DFT results

bixbyite In2O3 (Ia-3), complex formed by a missing In atom and W incorporated on the In sublattice (v_In–W_In), charge +1, spin 1/2, on the In site with 6 O at a mean 2.18 Å and the In site with 6 O at a mean 2.19 Å, about C1 symmetry, nucleus: In with 6 O at 2.13 to 2.22 Å, 4.15 Å from the atom with the most spin / DD-PBE0 on HSE06 geometries (remark: this charge is never the stable one; the isotropic part lacks core polarization) / isotropic ¹¹⁵In hyperfine coupling a -17.8 MHz / axial ¹¹⁵In hyperfine coupling b (A∥ = a + 2b) 0.76 MHz